{"formula": "hydroxylated α-Al₂O₃(0001) slab carrying 15.3 bridging OH groups per square nanometer of surface", "case": "O atom (in C3H8AlO2; bonded to H and Al) of the adsorbed product of the step O-AlMe(OiPr)* + H2O → O-Al(OH)(OiPr)* + CH4 (earlier: AlMe2(OiPr) monomer binds at O-H and loses Me as CH4), coverage 0.73 per nm²", "xc": "r2SCAN on r2SCAN+rVV10 geometries", "remark": "the product may have lower forms", "initial-state Bader charge of O (no core hole) [e]": -1.45, "Bader charge of O with the core hole (hole charge included) [e]": -0.84, "Bader electron gain ΔN of the adsorbate in response to core ionization (overestimates the transferred charge)": 0.10}
{"formula": "a Si dangling bond (backed by three Si) near the interface of HfO2/nitrided SiO2 on Si(001)", "case": "1.1 Å into the Si from interface 1, the upper (001) face of Si against SiO2", "xc": "HISS", "remark": "one site in one model; the same calculation in HSE06 failed its lab check", "+1/0 trap level above the silicon valence band edge [eV]": 0.56, "0/-1 trap level above the silicon valence band edge [eV]": 1.05}
{"formula": "indium gallium zinc oxide", "sg": "P2/m", "case": "Al–vacancy defect pair (Al_{Zn}–Va_{O}), with its cations ordered, on the O site with 3 In + 1 Zn neighbours at a mean 2.12 Å, net spin 0 μB at charge +3 and 1 μB at charge +2", "xc": "DFT-HSE06", "remark": "one charge is never the lowest (negative U); the pair isn't bound at some charges; from an extrapolated curve; such values missed their lab check", "Franck–Condon relaxation energy in charge state +2 after a vertical transition from charge state +3 [eV]": 0.77, "SHR in charge state +2, from the geometry of charge state +3": 30}
{"formula": "Ge-alloyed polar Pca2₁ ZrO₂ with Ge on 9.38% of cation sites", "case": "stress-free, one quasi-random Zr29Ge3O64 cell, single domain, axis 1 the long one and 3 along the polarization as counted from fluorite", "xc": "DFT (LDA)", "remark": "not checked against measurements; uncertain, as one strain is very soft", "piezoelectric strain coefficient d33 [pm/V]": -3.9, "piezoelectric strain coefficient d31 [pm/V]": -0.9, "piezoelectric strain coefficient d32 [pm/V]": -3.9, "piezoelectric strain coefficient d15 [pm/V]": -4.6, "piezoelectric strain coefficient d24 [pm/V]": 21.4}